Simulation summary

Crystal & Symmetry & Functional & Remark & Result \\
\hline
double perovskite Sr$_{2}$CoTeO$_{6}$ & - & r2SCAN+U & - & conduction-band effective mass 0.44 m0 \\
CoHf$_{4}$S$_{8}$ & C2/m & r2SCAN & - & magnetic moment at the Co site 1.85 Bohr magnetons \\
SrIrGa$_{2}$ & R-3m & r2SCAN & - & absorption cross section per unit volume of a small sphere in water from 400 to 700 nm 19 μm²/μm³; absorption cross section per unit volume of a small sphere in water from 700 to 1350 nm 4.5 μm²/μm³ \\
YCo$_{4}$B$_{4}$ & P4$_{2}$/nmc & r2SCAN & - & ρλ along the worst axis 48.3 ×10⁻¹⁶ Ω m² \\
Cs$_{2}$ThCl$_{6}$ & P-3m1 & r2SCAN+rVV10 & - & slope of E$_{g}$ versus pressure 5.8 meV/GPa; calculated dE_g/d ln V -0.10 eV; calculated derivative of the smallest direct gap with respect to ln V -0.15 eV; modulus of hydrostatic compression 17.5 GPa \\
Ba$_{2}$AuGa$_{3}$ & Fmmm & r2SCAN & - & C44 17.6 GPa; C55 20.5 GPa; C66 19.4 GPa \\
Dy$_{2}$Zn(SO$_{4}$)$_{2}$(TeO$_{3}$)$_{2}$ & P-1 & r2SCAN shifted to the HSE06 gap & 4f levels left out & threshold energy for direct absorption of 1 per micrometer 5.96 eV; calculated absorption onset relative to the band gap 0.13 eV; threshold energy for direct absorption of 10 per micrometer 5.98 eV; direct absorption coefficient at 589 nm 0.00 per μm; maximum theoretical PV efficiency for a 0.5-micrometer-thick absorber (direct absorption only) 0.0 % \\
ordered Na$_{0.75}$Li$_{0.25}$H & Cmmm & r2SCAN shifted to the HSE06 gap & - & real part of the refractive index for E ∥ a at 589 nm 1.74; n (E ∥ b, λ = 589 nm) 1.74; c-axis refractive index at 589 nm 1.75 \\
KTP-type KSnO(PO$_{4}$) & - & r2SCAN shifted to the HSE06 gap & - & n(0) 1.63; optical dielectric constant 2.65; 589 nm refractive index 1.64; long-wavelength Δn 0.006; birefringence (λ = 589 nm) 0.007; Abbe's number 60 \\
Ru2MnGe & Fm-3m & r2SCAN + spin-orbit coupling & - & anisotropy constant K 3.24 MJ/m³; magnetic anisotropy ΔE 1.1 meV per magnetic atom \\
Ag2Rh3O8 & C2/m & HSE06 & - & calculated bandgap energy 0.41 eV \\
C18H18CuN8O16 & P-1 & r2SCAN+rVV10 & - & 300 K effective density of valence-band states N$_{V}$ 1.4e+20 cm⁻³; energy offset ΔE to the next same-spin valence band 0.29 eV; E$_{VBM}$ − E$_{VBM}$(opposite spin) 0.21 eV \\